DFT results

We ran TASK on a •N≡Ga3 dangling bond with an added F, near the interface of Al2O3 on GaN(0001) (1.3 Å into the GaN from interface 2, the N face, (000-1), of GaN against Al2O3) (remark: one site in one model; a lower structure may be missing; the passivant doesn't stay bonded at the defect; the defect moves or rebonds away from this site; its depth differs with its charge; the same calculation in HSE06 missed its lab check) and found that its thermodynamic charge transition level ε(-1/-2) referenced to the GaN valence band maximum is 1.43 eV.

When an N dangling bond (backed by three Ga) with added F near the interface of Si3N4 on the polar faces of GaN (1.1 Å into the GaN from interface 2, the N face, (000-1), of GaN against Si3N4) is calculated with HSE (remark: one site in one model; a lower structure may be missing; the passivant doesn't stay bonded at the defect; the defect moves or rebonds away from this site; this method missed its lab check), the thermodynamic charge transition level ε(0/-1) referenced to the GaN valence band maximum is 1.75 eV and the thermodynamic charge transition level ε(-1/-2) referenced to the GaN valence band maximum is 1.95 eV.